First-principles data

amorphous HfO2 between TiN(001) electrodes, Ti atom (bonded to 4 N at 2.00 to 2.12 Å and 1 O at 2.17 Å; 2.3 Å from the defect's centre; in the electrode's outer plane) at an N vacancy (in the electrode's outer plane) in a stack | r2SCAN ΔSCF (remark: atoms' shifts narrowly missed their lab check; one small model of the interface; the stack has a lower, rebuilt form) | Ti 2p core-level shift (CLS) referenced to the same atom in the defect-free cell -0.24 eV
TiN(111)/Hf₀.₅Zr₀.₅O₂ (orthorhombic)/TiN(111) + 5.6 O/nm², Ti atom (bonded to 3 N at 2.07 to 2.10 Å and 2 O at 2.15 to 2.37 Å; 2.1 Å from the defect's centre; in the electrode's outer plane that the polarization points away from) at an O vacancy (1.3 Å outside the electrode's outer plane that the polarization points away from) in a stack | PBEsol ΔSCF on r2SCAN geometries (remark: atoms' shifts narrowly missed their lab check; one small model of the interface; the oxide has a head-to-head domain wall) | Ti 2p core-level shift (CLS) referenced to the same atom in the defect-free cell -0.26 eV | contribution of initial-state effects to the titanium 2p XPS shift compared with the same atom without the defect -0.29 eV | Ti 2p chemical shift due to final-state effects, relative to the same atom in the defect-free system 0.03 eV